Relaxed structures from a DFT study of Ni at the coincidence interface of Mo(110) with two sheets of graphene

They can include metastable forms and reference structures, such as a clean host or a free molecule. Learned potentials proposed many of the starting structures, and made any amorphous part.

A slab (C88Mo96Ni), relaxed in r2SCAN+rVV10 with the first 60 atoms held:
185
Lattice="1.8149 10.2666 0 -9.9819 5.1333 0 0 0 30.06" pbc="T T F"
C -5.473 10.73 9.573
C -4.086 11.024 9.614
C -4.894 8.398 9.722
C -5.863 9.403 9.737
C -6.438 11.729 9.739
C -3.52 8.694 9.757
C -3.122 10.023 9.778
C -3.699 12.345 9.825
C -6.036 13.057 9.795
C -4.665 13.352 9.801
C -5.284 7.086 10
C -2.564 7.698 10.038
C -6.088 4.4 10.061
C -4.325 6.07 10.112
C -2.96 6.374 10.145
C -7.204 9.109 10.107
C -1.772 10.313 10.148
C -7.791 11.437 10.077
C -6.99 14.052 10.092
C -4.173 2.376 10.19
C -4.732 4.732 10.185
C -8.411 5.111 10.191
C -7.046 5.419 10.156
C -6.639 6.76 10.165
C 1.209 7.289 10.248
C -1.184 7.99 10.241
C -8.188 10.099 10.226
C -3.769 3.719 10.337
C -2.386 4.034 10.342
C 0.403 4.657 10.347
C -1.989 5.363 10.343
C -0.193 6.996 10.321
C -8.987 7.451 10.337
C -7.604 7.77 10.289
C -0.783 9.33 10.274
C -1.373 11.651 10.318
C -8.371 13.76 10.276
C -1.795 1.696 10.385
C 0.005 3.324 10.447
C -0.593 5.658 10.414
C -9.383 6.122 10.379
C 0.618 9.624 10.358
C -0.797 0.695 10.466
C -1.396 3.029 10.454
Mo -7.962 4.524 12.526
Mo -5.227 4.489 12.514
Mo -3.43 7.044 12.519
Mo -6.158 7.075 12.505
Mo -7.042 9.609 12.515
Mo -7.939 12.18 12.54
Mo -2.529 12.222 12.537
Mo -1.604 1.899 12.626
Mo -2.489 4.467 12.597
Mo 0.206 4.518 12.61
Mo -8.897 7.095 12.6
Mo -0.707 7.073 12.592
Mo -4.327 9.641 12.594
Mo -1.64 9.649 12.56
Mo 1.114 9.608 12.603
Mo -5.235 12.199 12.588
Ni -3.949 11.246 5.031
C -4.421 9.834 6.499
C -6.789 10.541 6.539
C -5.411 10.849 6.49
C -4.825 8.501 6.557
C -2.054 9.137 6.617
C -3.034 10.146 6.569
C -7.756 11.552 6.605
C -5.003 12.191 6.571
C -7.352 12.884 6.639
C -5.984 13.198 6.641
C 0.858 6.111 6.722
C -0.118 7.117 6.725
C -3.841 7.507 6.656
C -2.465 7.813 6.652
C -6.196 8.208 6.665
C 0.286 8.446 6.727
C -7.179 9.215 6.662
C -0.69 9.452 6.732
C -2.63 11.482 6.697
C -3.619 12.495 6.69
C -5.034 3.556 6.819
C -7.391 4.249 6.784
C -6.016 4.555 6.828
C -5.615 5.882 6.835
C -4.24 6.186 6.805
C -1.49 6.81 6.759
C -6.594 6.888 6.816
C -8.542 8.913 6.842
C -8.325 13.887 6.753
C -3.665 3.854 6.932
C 0.461 4.786 6.85
C -3.262 5.183 6.906
C -8.366 5.252 6.887
C -1.889 5.487 6.892
C -7.964 6.581 6.918
C -0.289 10.778 6.864
C -1.262 11.787 6.863
C -7.923 15.211 6.882
C -0.734 0.816 6.963
C -0.332 2.146 7.027
C -2.685 2.847 6.978
C -1.312 3.154 7.032
C -0.909 4.483 6.961
C -8.942 7.587 6.962
Mo -6.164 3.215 14.708
Mo -3.447 3.212 14.74
Mo -7.05 5.778 14.701
Mo -4.333 5.789 14.698
Mo -2.513 8.336 14.733
Mo 0.204 8.344 14.741
Mo -7.935 8.355 14.732
Mo -5.224 8.352 14.702
Mo -8.848 10.924 14.735
Mo -6.142 10.929 14.714
Mo -3.435 10.903 14.724
Mo -0.723 10.904 14.747
Mo -7.059 13.488 14.734
Mo -0.7 3.216 14.78
Mo -9.772 5.78 14.768
Mo -1.61 5.782 14.761
Mo -1.616 1.932 16.973
Mo -7.956 4.495 16.957
Mo -5.245 4.502 16.956
Mo -2.526 4.503 16.963
Mo 0.214 4.498 16.97
Mo -8.859 7.061 16.963
Mo -6.141 7.063 16.954
Mo -3.431 7.068 16.955
Mo -0.698 7.061 16.969
Mo -7.048 9.631 16.96
Mo -4.335 9.632 16.953
Mo -1.614 9.628 16.967
Mo 1.109 9.633 16.971
Mo -7.957 12.2 16.964
Mo -5.238 12.198 16.955
Mo -2.525 12.2 16.964
Mo -6.149 3.218 19.192
Mo -3.429 3.216 19.193
Mo -0.702 3.215 19.19
Mo -9.775 5.781 19.191
Mo -7.053 5.782 19.192
Mo -4.333 5.782 19.191
Mo -1.611 5.781 19.19
Mo -7.957 8.348 19.193
Mo -5.238 8.346 19.191
Mo -2.519 8.349 19.189
Mo 0.205 8.348 19.197
Mo -8.866 10.914 19.197
Mo -6.144 10.914 19.19
Mo -3.428 10.916 19.191
Mo -0.706 10.915 19.198
Mo -7.053 13.481 19.19
Mo -1.61 1.931 21.426
Mo -7.961 4.5 21.426
Mo -5.241 4.498 21.426
Mo -2.517 4.497 21.427
Mo 0.205 4.499 21.426
Mo -8.869 7.066 21.427
Mo -6.146 7.065 21.425
Mo -3.425 7.063 21.426
Mo -0.703 7.066 21.428
Mo -7.053 9.629 21.426
Mo -4.331 9.631 21.425
Mo -1.61 9.632 21.427
Mo 1.113 9.631 21.428
Mo -7.961 12.197 21.427
Mo -5.24 12.199 21.425
Mo -2.519 12.2 21.426
Mo -6.148 3.216 23.556
Mo -3.425 3.216 23.554
Mo -0.702 3.215 23.555
Mo -9.777 5.782 23.555
Mo -7.055 5.78 23.556
Mo -4.331 5.783 23.555
Mo -1.61 5.781 23.555
Mo -7.961 8.347 23.554
Mo -5.239 8.348 23.556
Mo -2.519 8.349 23.556
Mo 0.205 8.348 23.555
Mo -8.869 10.913 23.554
Mo -6.145 10.914 23.555
Mo -3.426 10.915 23.555
Mo -0.703 10.916 23.554
Mo -7.053 13.48 23.556

A slab (C88Mo96Ni), relaxed in r2SCAN+rVV10 with the first 60 atoms held:
185
Lattice="1.8149 10.2666 0 -9.9819 5.1333 0 0 0 30.06" pbc="T T F"
C -5.473 10.73 9.573
C -4.086 11.024 9.614
C -4.894 8.398 9.722
C -5.863 9.403 9.737
C -6.438 11.729 9.739
C -3.52 8.694 9.757
C -3.122 10.023 9.778
C -3.699 12.345 9.825
C -6.036 13.057 9.795
C -4.665 13.352 9.801
C -5.284 7.086 10
C -2.564 7.698 10.038
C -6.088 4.4 10.061
C -4.325 6.07 10.112
C -2.96 6.374 10.145
C -7.204 9.109 10.107
C -1.772 10.313 10.148
C -7.791 11.437 10.077
C -6.99 14.052 10.092
C -4.173 2.376 10.19
C -4.732 4.732 10.185
C -8.411 5.111 10.191
C -7.046 5.419 10.156
C -6.639 6.76 10.165
C 1.209 7.289 10.248
C -1.184 7.99 10.241
C -8.188 10.099 10.226
C -3.769 3.719 10.337
C -2.386 4.034 10.342
C 0.403 4.657 10.347
C -1.989 5.363 10.343
C -0.193 6.996 10.321
C -8.987 7.451 10.337
C -7.604 7.77 10.289
C -0.783 9.33 10.274
C -1.373 11.651 10.318
C -8.371 13.76 10.276
C -1.795 1.696 10.385
C 0.005 3.324 10.447
C -0.593 5.658 10.414
C -9.383 6.122 10.379
C 0.618 9.624 10.358
C -0.797 0.695 10.466
C -1.396 3.029 10.454
Mo -7.962 4.524 12.526
Mo -5.227 4.489 12.514
Mo -3.43 7.044 12.519
Mo -6.158 7.075 12.505
Mo -7.042 9.609 12.515
Mo -7.939 12.18 12.54
Mo -2.529 12.222 12.537
Mo -1.604 1.899 12.626
Mo -2.489 4.467 12.597
Mo 0.206 4.518 12.61
Mo -8.897 7.095 12.6
Mo -0.707 7.073 12.592
Mo -4.327 9.641 12.594
Mo -1.64 9.649 12.56
Mo 1.114 9.608 12.603
Mo -5.235 12.199 12.588
Ni -3.435 8.745 5.068
C -4.452 9.857 6.499
C -5.435 10.866 6.466
C -5.023 12.191 6.527
C -4.86 8.517 6.609
C -2.079 9.153 6.646
C -3.064 10.168 6.562
C -6.803 10.549 6.552
C -2.662 11.499 6.634
C -7.778 11.555 6.617
C -3.647 12.495 6.628
C -7.374 12.885 6.635
C -6.001 13.193 6.622
C 0.836 6.114 6.745
C -0.14 7.119 6.749
C -3.872 7.507 6.718
C -2.486 7.813 6.704
C -6.234 8.212 6.696
C 0.263 8.449 6.733
C -7.204 9.222 6.685
C -0.706 9.46 6.728
C -8.348 13.889 6.746
C -5.065 3.549 6.789
C -7.417 4.249 6.768
C -6.045 4.553 6.815
C -5.644 5.881 6.848
C -4.273 6.179 6.833
C -1.507 6.806 6.794
C -6.623 6.889 6.835
C -0.316 10.785 6.837
C -1.298 11.792 6.819
C -0.76 0.821 6.941
C -2.713 2.849 6.949
C -3.694 3.853 6.914
C 0.435 4.789 6.871
C -3.292 5.181 6.92
C -8.393 5.252 6.877
C -1.915 5.487 6.917
C -7.992 6.582 6.92
C -8.568 8.918 6.86
C -7.95 15.214 6.866
C -0.359 2.149 7.015
C -1.34 3.154 7.022
C -0.936 4.483 6.974
C -8.968 7.59 6.966
Mo -6.164 3.215 14.708
Mo -3.447 3.212 14.74
Mo -7.05 5.778 14.701
Mo -4.333 5.789 14.697
Mo -2.513 8.336 14.733
Mo 0.204 8.344 14.741
Mo -7.935 8.355 14.732
Mo -5.224 8.353 14.702
Mo -8.848 10.924 14.735
Mo -6.143 10.929 14.714
Mo -3.435 10.903 14.724
Mo -0.723 10.904 14.747
Mo -7.059 13.488 14.734
Mo -0.7 3.216 14.78
Mo -9.772 5.78 14.768
Mo -1.61 5.783 14.761
Mo -1.616 1.932 16.972
Mo -7.956 4.495 16.957
Mo -5.245 4.502 16.956
Mo -2.526 4.503 16.963
Mo 0.214 4.498 16.97
Mo -8.859 7.061 16.963
Mo -6.141 7.063 16.954
Mo -3.431 7.069 16.955
Mo -0.698 7.061 16.969
Mo -7.048 9.631 16.96
Mo -4.335 9.632 16.953
Mo -1.614 9.629 16.967
Mo 1.109 9.634 16.971
Mo -7.957 12.201 16.964
Mo -5.238 12.198 16.955
Mo -2.525 12.2 16.964
Mo -6.149 3.218 19.192
Mo -3.429 3.216 19.193
Mo -0.702 3.215 19.19
Mo -9.775 5.782 19.191
Mo -7.053 5.782 19.192
Mo -4.333 5.782 19.191
Mo -1.61 5.782 19.19
Mo -7.957 8.348 19.193
Mo -5.238 8.347 19.191
Mo -2.519 8.349 19.189
Mo 0.205 8.348 19.197
Mo -8.865 10.914 19.197
Mo -6.144 10.914 19.19
Mo -3.428 10.916 19.191
Mo -0.706 10.916 19.198
Mo -7.052 13.481 19.19
Mo -1.609 1.931 21.426
Mo -7.961 4.501 21.426
Mo -5.24 4.499 21.426
Mo -2.517 4.498 21.427
Mo 0.205 4.499 21.426
Mo -8.869 7.066 21.427
Mo -6.145 7.065 21.425
Mo -3.425 7.063 21.426
Mo -0.703 7.066 21.428
Mo -7.053 9.63 21.426
Mo -4.331 9.632 21.425
Mo -1.61 9.633 21.427
Mo 1.114 9.631 21.428
Mo -7.961 12.198 21.427
Mo -5.24 12.199 21.425
Mo -2.519 12.201 21.426
Mo -6.148 3.216 23.556
Mo -3.425 3.217 23.554
Mo -0.702 3.216 23.555
Mo -9.777 5.782 23.555
Mo -7.055 5.781 23.556
Mo -4.331 5.784 23.555
Mo -1.609 5.782 23.555
Mo -7.961 8.348 23.554
Mo -5.238 8.348 23.556
Mo 0.206 8.349 23.555
Mo -2.518 8.35 23.556
Mo -8.868 10.914 23.554
Mo -6.145 10.915 23.555
Mo -3.426 10.916 23.555
Mo -0.703 10.917 23.554
Mo -7.053 13.481 23.556

A slab (C88Mo96Ni), relaxed in r2SCAN+rVV10 with the first 60 atoms held:
185
Lattice="1.8149 10.2666 0 -9.9819 5.1333 0 0 0 30.06" pbc="T T F"
C -5.473 10.73 9.573
C -4.086 11.024 9.614
C -4.894 8.398 9.722
C -5.863 9.403 9.737
C -6.438 11.729 9.739
C -3.52 8.694 9.757
C -3.122 10.023 9.778
C -3.699 12.345 9.825
C -6.036 13.057 9.795
C -4.665 13.352 9.801
C -5.284 7.086 10
C -2.564 7.698 10.038
C -6.088 4.4 10.061
C -4.325 6.07 10.112
C -2.96 6.374 10.145
C -7.204 9.109 10.107
C -1.772 10.313 10.148
C -7.791 11.437 10.077
C -6.99 14.052 10.092
C -4.173 2.376 10.19
C -4.732 4.732 10.185
C -8.411 5.111 10.191
C -7.046 5.419 10.156
C -6.639 6.76 10.165
C 1.209 7.289 10.248
C -1.184 7.99 10.241
C -8.188 10.099 10.226
C -3.769 3.719 10.337
C -2.386 4.034 10.342
C 0.403 4.657 10.347
C -1.989 5.363 10.343
C -0.193 6.996 10.321
C -8.987 7.451 10.337
C -7.604 7.77 10.289
C -0.783 9.33 10.274
C -1.373 11.651 10.318
C -8.371 13.76 10.276
C -1.795 1.696 10.385
C 0.005 3.324 10.447
C -0.593 5.658 10.414
C -9.383 6.122 10.379
C 0.618 9.624 10.358
C -0.797 0.695 10.466
C -1.396 3.029 10.454
Mo -7.962 4.524 12.526
Mo -5.227 4.489 12.514
Mo -3.43 7.044 12.519
Mo -6.158 7.075 12.505
Mo -7.042 9.609 12.515
Mo -7.939 12.18 12.54
Mo -2.529 12.222 12.537
Mo -1.604 1.899 12.626
Mo -2.489 4.467 12.597
Mo 0.206 4.518 12.61
Mo -8.897 7.095 12.6
Mo -0.707 7.073 12.592
Mo -4.327 9.641 12.594
Mo -1.64 9.649 12.56
Mo 1.114 9.608 12.603
Mo -5.235 12.199 12.588
Ni -5.208 7.106 5.218
C -4.356 9.907 6.462
C -2.982 10.206 6.53
C -6.719 10.597 6.53
C -5.341 10.906 6.454
C -4.938 12.235 6.531
C -4.76 8.576 6.581
C -2.003 9.198 6.605
C -2.582 11.532 6.645
C -7.695 11.602 6.592
C -3.564 12.536 6.646
C -7.293 12.932 6.621
C -5.919 13.237 6.626
C 0.918 6.16 6.717
C -0.058 7.166 6.72
C -3.771 7.564 6.695
C -2.396 7.869 6.661
C -6.146 8.271 6.699
C 0.342 8.496 6.709
C -7.127 9.277 6.667
C -0.635 9.504 6.71
C -8.269 13.935 6.733
C -3.033 1.566 6.833
C -4.982 3.589 6.818
C -7.336 4.291 6.786
C -5.964 4.588 6.84
C -1.428 6.861 6.77
C -0.237 10.829 6.838
C -0.681 0.865 6.948
C -3.61 3.895 6.94
C 0.517 4.837 6.855
C -9.685 4.992 6.87
C -3.198 5.222 6.935
C -8.314 5.296 6.894
C -1.83 5.536 6.911
C -5.56 5.922 6.881
C -4.174 6.23 6.858
C -7.921 6.627 6.939
C -6.548 6.938 6.863
C -8.487 8.966 6.85
C -0.28 2.195 7.025
C -2.633 2.89 6.968
C -1.259 3.201 7.032
C -0.853 4.531 6.971
C -8.89 7.638 6.973
Mo -6.164 3.215 14.708
Mo -3.447 3.212 14.74
Mo -7.05 5.778 14.701
Mo -4.333 5.789 14.697
Mo -2.513 8.336 14.733
Mo 0.204 8.344 14.741
Mo -7.935 8.355 14.732
Mo -5.224 8.352 14.702
Mo -8.848 10.924 14.735
Mo -6.143 10.929 14.714
Mo -3.435 10.903 14.724
Mo -0.723 10.903 14.747
Mo -7.059 13.487 14.734
Mo -0.7 3.216 14.78
Mo -9.772 5.78 14.768
Mo -1.61 5.782 14.761
Mo -1.616 1.932 16.972
Mo -7.956 4.494 16.957
Mo -5.245 4.502 16.956
Mo -2.526 4.503 16.963
Mo 0.214 4.497 16.97
Mo -8.859 7.061 16.963
Mo -6.141 7.063 16.954
Mo -3.431 7.068 16.955
Mo -0.698 7.061 16.969
Mo -7.048 9.631 16.96
Mo -4.335 9.632 16.953
Mo -1.614 9.628 16.967
Mo 1.109 9.633 16.971
Mo -7.958 12.2 16.964
Mo -5.238 12.197 16.955
Mo -2.525 12.2 16.964
Mo -6.149 3.217 19.192
Mo -3.429 3.216 19.193
Mo -0.702 3.215 19.19
Mo -9.775 5.781 19.191
Mo -7.053 5.782 19.192
Mo -4.333 5.781 19.191
Mo -1.611 5.781 19.19
Mo -7.957 8.348 19.193
Mo -5.238 8.346 19.191
Mo -2.519 8.349 19.189
Mo 0.205 8.348 19.197
Mo -8.866 10.914 19.197
Mo -6.144 10.914 19.19
Mo -3.428 10.916 19.191
Mo -0.706 10.915 19.198
Mo -7.053 13.481 19.19
Mo -1.61 1.931 21.426
Mo -7.961 4.5 21.426
Mo -5.241 4.498 21.426
Mo -2.518 4.497 21.427
Mo 0.205 4.499 21.426
Mo -8.869 7.066 21.427
Mo -6.146 7.064 21.425
Mo -3.425 7.063 21.426
Mo -0.703 7.066 21.428
Mo -7.053 9.629 21.426
Mo -4.332 9.631 21.425
Mo -1.611 9.632 21.427
Mo 1.113 9.63 21.428
Mo -7.961 12.197 21.427
Mo -5.24 12.199 21.425
Mo -2.519 12.2 21.426
Mo -6.148 3.216 23.556
Mo -3.425 3.216 23.554
Mo -0.702 3.215 23.555
Mo -9.777 5.782 23.555
Mo -7.055 5.78 23.556
Mo -4.331 5.783 23.555
Mo -1.61 5.781 23.555
Mo -7.961 8.347 23.554
Mo -5.239 8.348 23.556
Mo -2.519 8.349 23.556
Mo 0.205 8.348 23.555
Mo -8.869 10.913 23.554
Mo -6.145 10.914 23.555
Mo -3.426 10.915 23.555
Mo -0.703 10.916 23.554
Mo -7.053 13.48 23.556

A slab (C88Mo96Ni), relaxed in r2SCAN+rVV10 with the first 60 atoms held:
185
Lattice="1.8149 10.2666 0 -9.9819 5.1333 0 0 0 30.06" pbc="T T F"
C -5.473 10.73 9.573
C -4.086 11.024 9.614
C -4.894 8.398 9.722
C -5.863 9.403 9.737
C -6.438 11.729 9.739
C -3.52 8.694 9.757
C -3.122 10.023 9.778
C -3.699 12.345 9.825
C -6.036 13.057 9.795
C -4.665 13.352 9.801
C -5.284 7.086 10
C -2.564 7.698 10.038
C -6.088 4.4 10.061
C -4.325 6.07 10.112
C -2.96 6.374 10.145
C -7.204 9.109 10.107
C -1.772 10.313 10.148
C -7.791 11.437 10.077
C -6.99 14.052 10.092
C -4.173 2.376 10.19
C -4.732 4.732 10.185
C -8.411 5.111 10.191
C -7.046 5.419 10.156
C -6.639 6.76 10.165
C 1.209 7.289 10.248
C -1.184 7.99 10.241
C -8.188 10.099 10.226
C -3.769 3.719 10.337
C -2.386 4.034 10.342
C 0.403 4.657 10.347
C -1.989 5.363 10.343
C -0.193 6.996 10.321
C -8.987 7.451 10.337
C -7.604 7.77 10.289
C -0.783 9.33 10.274
C -1.373 11.651 10.318
C -8.371 13.76 10.276
C -1.795 1.696 10.385
C 0.005 3.324 10.447
C -0.593 5.658 10.414
C -9.383 6.122 10.379
C 0.618 9.624 10.358
C -0.797 0.695 10.466
C -1.396 3.029 10.454
Mo -7.962 4.524 12.526
Mo -5.227 4.489 12.514
Mo -3.43 7.044 12.519
Mo -6.158 7.075 12.505
Mo -7.042 9.609 12.515
Mo -7.939 12.18 12.54
Mo -2.529 12.222 12.537
Mo -1.604 1.899 12.626
Mo -2.489 4.467 12.597
Mo 0.206 4.518 12.61
Mo -8.897 7.095 12.6
Mo -0.707 7.073 12.592
Mo -4.327 9.641 12.594
Mo -1.64 9.649 12.56
Mo 1.114 9.608 12.603
Mo -5.235 12.199 12.588
Ni -5.101 11.38 4.64
C -5.362 10.655 6.388
C -4.945 12.013 6.442
C -4.363 9.645 6.47
C -6.747 10.353 6.543
C -4.773 8.325 6.597
C -2.994 9.963 6.569
C -7.713 11.364 6.637
C -3.561 12.308 6.611
C -7.309 12.699 6.643
C -5.941 13.017 6.586
C -3.795 7.323 6.72
C -2.423 7.629 6.724
C -6.149 8.025 6.704
C -7.135 9.031 6.697
C -2.02 8.959 6.671
C -2.592 11.296 6.661
C -4.989 3.361 6.788
C -7.348 4.066 6.751
C -5.972 4.367 6.808
C 0.904 5.926 6.785
C -1.446 6.627 6.836
C -6.548 6.705 6.843
C -0.075 6.932 6.797
C 0.327 8.261 6.779
C -0.65 9.267 6.775
C -8.282 13.701 6.773
C -3.622 3.666 6.934
C 0.504 4.6 6.905
C -3.22 4.996 6.946
C -8.323 5.068 6.878
C -5.571 5.693 6.854
C -4.197 6.001 6.853
C -7.92 6.396 6.93
C -8.499 8.728 6.885
C -0.25 10.593 6.878
C -1.231 11.599 6.857
C -7.881 15.028 6.882
C -0.694 0.631 6.968
C -0.291 1.96 7.039
C -2.645 2.659 6.976
C -1.271 2.966 7.049
C -0.868 4.296 7.006
C -1.847 5.302 6.951
C -8.899 7.401 6.986
Mo -6.163 3.215 14.708
Mo -3.447 3.212 14.74
Mo -7.05 5.778 14.701
Mo -4.333 5.789 14.698
Mo -2.513 8.336 14.733
Mo 0.204 8.344 14.741
Mo -7.935 8.355 14.732
Mo -5.223 8.353 14.702
Mo -8.848 10.924 14.735
Mo -6.142 10.929 14.714
Mo -3.435 10.903 14.724
Mo -0.723 10.904 14.747
Mo -7.059 13.488 14.734
Mo -0.7 3.216 14.78
Mo -9.771 5.78 14.768
Mo -1.61 5.783 14.761
Mo -1.616 1.932 16.973
Mo -7.955 4.495 16.957
Mo -5.245 4.502 16.955
Mo -2.526 4.504 16.963
Mo 0.214 4.498 16.97
Mo -8.859 7.061 16.963
Mo -6.141 7.063 16.954
Mo -3.43 7.069 16.955
Mo -0.698 7.061 16.969
Mo -7.047 9.631 16.96
Mo -4.335 9.632 16.953
Mo -1.614 9.629 16.967
Mo 1.109 9.634 16.971
Mo -7.957 12.201 16.964
Mo -5.238 12.198 16.955
Mo -2.524 12.2 16.964
Mo -6.148 3.218 19.192
Mo -3.429 3.216 19.193
Mo -0.701 3.215 19.19
Mo -9.775 5.782 19.191
Mo -7.053 5.783 19.192
Mo -4.333 5.782 19.191
Mo -1.61 5.782 19.19
Mo -7.957 8.348 19.193
Mo -5.238 8.347 19.191
Mo -2.519 8.349 19.189
Mo 0.205 8.348 19.197
Mo -8.865 10.914 19.197
Mo -6.144 10.915 19.19
Mo -3.428 10.916 19.191
Mo -0.706 10.916 19.198
Mo -7.052 13.481 19.19
Mo -1.609 1.932 21.426
Mo -7.961 4.501 21.426
Mo -5.24 4.499 21.426
Mo -2.517 4.498 21.427
Mo 0.206 4.499 21.426
Mo -8.869 7.066 21.427
Mo -6.145 7.065 21.425
Mo -3.425 7.064 21.426
Mo -0.703 7.066 21.428
Mo -7.053 9.63 21.426
Mo -4.331 9.632 21.425
Mo -1.61 9.633 21.427
Mo 1.114 9.631 21.428
Mo -7.961 12.198 21.427
Mo -5.24 12.199 21.425
Mo -2.518 12.201 21.426
Mo -6.147 3.216 23.556
Mo -3.424 3.217 23.554
Mo -0.702 3.216 23.555
Mo -9.777 5.782 23.555
Mo -7.055 5.781 23.556
Mo -4.331 5.784 23.556
Mo -1.609 5.782 23.555
Mo -7.961 8.348 23.554
Mo -5.238 8.348 23.556
Mo 0.206 8.349 23.555
Mo -2.518 8.35 23.556
Mo -8.868 10.914 23.554
Mo -6.145 10.915 23.555
Mo -3.426 10.916 23.555
Mo -0.703 10.917 23.554
Mo -7.052 13.481 23.556

A slab (C88Mo96), relaxed in r2SCAN+rVV10 with the first 60 atoms held:
184
Lattice="1.8149 10.2666 0 -9.9819 5.1333 0 0 0 30.06" pbc="T T F"
C -5.473 10.73 9.573
C -4.086 11.024 9.614
C -4.894 8.398 9.722
C -5.863 9.403 9.737
C -6.438 11.729 9.739
C -3.52 8.694 9.757
C -3.122 10.023 9.778
C -3.699 12.345 9.825
C -6.036 13.057 9.795
C -4.665 13.352 9.801
C -5.284 7.086 10
C -2.564 7.698 10.038
C -6.088 4.4 10.061
C -4.325 6.07 10.112
C -2.96 6.374 10.145
C -7.204 9.109 10.107
C -1.772 10.313 10.148
C -7.791 11.437 10.077
C -6.99 14.052 10.092
C -4.173 2.376 10.19
C -4.732 4.732 10.185
C -8.411 5.111 10.191
C -7.046 5.419 10.156
C -6.639 6.76 10.165
C 1.209 7.289 10.248
C -1.184 7.99 10.241
C -8.188 10.099 10.226
C -3.769 3.719 10.337
C -2.386 4.034 10.342
C 0.403 4.657 10.347
C -1.989 5.363 10.343
C -0.193 6.996 10.321
C -8.987 7.451 10.337
C -7.604 7.77 10.289
C -0.783 9.33 10.274
C -1.373 11.651 10.318
C -8.371 13.76 10.276
C -1.795 1.696 10.385
C 0.005 3.324 10.447
C -0.593 5.658 10.414
C -9.383 6.122 10.379
C 0.618 9.624 10.358
C -0.797 0.695 10.466
C -1.396 3.029 10.454
Mo -7.962 4.524 12.526
Mo -5.227 4.489 12.514
Mo -3.43 7.044 12.519
Mo -6.158 7.075 12.505
Mo -7.042 9.609 12.515
Mo -7.939 12.18 12.54
Mo -2.529 12.222 12.537
Mo -1.604 1.899 12.626
Mo -2.489 4.467 12.597
Mo 0.206 4.518 12.61
Mo -8.897 7.095 12.6
Mo -0.707 7.073 12.592
Mo -4.327 9.641 12.594
Mo -1.64 9.649 12.56
Mo 1.114 9.608 12.603
Mo -5.235 12.199 12.588
C -4.42 9.898 6.482
C -3.045 10.206 6.543
C -6.776 10.597 6.55
C -5.401 10.906 6.476
C -4.998 12.236 6.545
C -4.823 8.569 6.569
C -2.068 9.2 6.613
C -2.644 11.534 6.648
C -7.753 11.604 6.613
C -3.625 12.54 6.646
C -7.351 12.934 6.64
C -5.977 13.24 6.635
C 0.858 6.164 6.727
C -0.12 7.171 6.728
C -3.844 7.565 6.665
C -2.47 7.87 6.658
C -6.195 8.265 6.674
C 0.281 8.5 6.722
C -7.176 9.271 6.67
C -0.697 9.507 6.719
C -8.327 13.939 6.745
C -5.041 3.597 6.795
C -7.392 4.298 6.773
C -6.019 4.604 6.815
C 0.459 4.839 6.848
C -5.617 5.934 6.83
C -4.244 6.241 6.804
C -6.594 6.942 6.814
C -1.494 6.866 6.762
C -8.542 8.967 6.839
C -0.298 10.832 6.835
C -1.279 11.838 6.825
C -0.74 0.869 6.936
C -2.693 2.897 6.944
C -3.671 3.904 6.907
C -0.914 4.535 6.949
C -3.268 5.235 6.895
C -8.368 5.303 6.873
C -1.894 5.541 6.885
C -7.965 6.633 6.905
C -8.944 7.64 6.947
C -7.927 15.264 6.864
C -0.337 2.199 7.001
C -1.318 3.205 7.005
Mo -6.164 3.215 14.708
Mo -3.447 3.212 14.74
Mo -7.05 5.778 14.701
Mo -4.333 5.789 14.697
Mo -2.513 8.336 14.733
Mo 0.204 8.344 14.741
Mo -7.935 8.355 14.732
Mo -5.224 8.352 14.702
Mo -8.848 10.924 14.735
Mo -6.143 10.929 14.714
Mo -3.435 10.903 14.724
Mo -0.723 10.904 14.747
Mo -7.059 13.488 14.734
Mo -0.7 3.216 14.78
Mo -9.772 5.78 14.768
Mo -1.61 5.783 14.761
Mo -1.616 1.932 16.972
Mo -7.956 4.495 16.957
Mo -5.245 4.502 16.955
Mo -2.526 4.503 16.963
Mo 0.214 4.498 16.97
Mo -8.859 7.061 16.963
Mo -6.141 7.063 16.954
Mo -3.431 7.069 16.955
Mo -0.698 7.061 16.969
Mo -7.048 9.631 16.96
Mo -4.335 9.632 16.953
Mo -1.615 9.628 16.967
Mo 1.109 9.634 16.971
Mo -7.958 12.201 16.964
Mo -5.238 12.198 16.955
Mo -2.525 12.2 16.964
Mo -6.149 3.218 19.192
Mo -3.429 3.216 19.193
Mo -0.702 3.215 19.19
Mo -9.775 5.782 19.191
Mo -7.053 5.782 19.192
Mo -4.333 5.782 19.191
Mo -1.611 5.782 19.19
Mo -7.957 8.348 19.193
Mo -5.238 8.347 19.191
Mo -2.52 8.349 19.189
Mo 0.205 8.348 19.196
Mo -8.866 10.914 19.197
Mo -6.144 10.914 19.19
Mo -3.428 10.916 19.191
Mo -0.706 10.916 19.198
Mo -7.053 13.481 19.19
Mo -1.61 1.931 21.426
Mo -7.962 4.5 21.426
Mo -5.241 4.499 21.426
Mo -2.518 4.497 21.426
Mo 0.205 4.499 21.426
Mo -8.869 7.066 21.427
Mo -6.146 7.065 21.425
Mo -3.425 7.063 21.425
Mo -0.703 7.066 21.427
Mo -7.053 9.63 21.425
Mo -4.332 9.631 21.425
Mo -1.611 9.633 21.427
Mo 1.113 9.631 21.428
Mo -7.961 12.197 21.427
Mo -5.24 12.199 21.425
Mo -2.519 12.2 21.426
Mo -6.148 3.216 23.556
Mo -3.425 3.216 23.554
Mo -0.702 3.215 23.555
Mo -9.777 5.782 23.555
Mo -7.055 5.78 23.555
Mo -4.331 5.783 23.555
Mo -1.61 5.782 23.554
Mo -7.961 8.347 23.554
Mo -5.239 8.348 23.556
Mo -2.519 8.35 23.555
Mo 0.205 8.348 23.555
Mo -8.869 10.914 23.554
Mo -6.145 10.915 23.555
Mo -3.426 10.916 23.555
Mo -0.703 10.916 23.554
Mo -7.053 13.481 23.556
